RhIn3 intermetallic (Cmcm, no. 63) by DFT (r2SCAN) → volume-normalised absorption cross-section of a small spherical particle in water over 400–700 nm 12 μm²/μm³, volume-normalised absorption cross-section of a small spherical particle in water over 700–1350 nm 4.6 μm²/μm³
VP2O7 (C2/c, no. 15) by r2SCAN+U → m* of holes at 4° from the c-axis 18 m_e
Hf2ZrC3 (hafnium zirconium carbide) (Pnma, no. 62) by DFT (r2SCAN) → formation energy -1.05 eV/atom
U2Ta6O19 (uranium tantalum oxide) (Cmcm, no. 63) by r2SCAN+U → U 6d PDOS per atom integrated over occupied states 1.3, normalized first moment of the occupied U 6d projected density of states about the VBM -5.16 eV, U 5f PDOS per atom integrated over occupied states 2.7, normalized first moment of the occupied U 5f projected density of states about the VBM -1.06 eV, Ta 5d PDOS per atom integrated over occupied states 2.3, normalized first moment of the occupied Ta 5d projected density of states about the VBM -5.88 eV